Computed values

[r2SCAN+rVV10] bare cubic TaN(100), distorted, butylphosphonic acid adsorbed, simulation cell cross-section 1.54 nm² (remark: a structure isn't fully relaxed; the adsorbed molecule has all but reacted; the ideal slab's distortion is peculiar to this cell): shortest distance from the molecule's P to the surface's N = 1.68 Å, shortest distance from the molecule's O to the surface's Ta = 2.16 Å, elongation of the molecule's most stretched P-O bond on adsorption = 18 %, net Bader charge of the adsorbed molecule = -0.05 e